Simulation summary

[r2SCAN] trigonal C2La9Sn3 (P-3m1, #164): calculated Eg^SOC = 0.00 eV
[r2SCAN] orthorhombic AsCoSb (Pmn21, #31): calculated Eg^SOC = 0.00 eV
[HSE06] trigonal NiP8W (P-31c, #163): calculated Eg^SOC = 0.00 eV
[r2SCAN+U] trigonal BiCoO6Rh (P312, #149): calculated Eg^SOC = 0.00 eV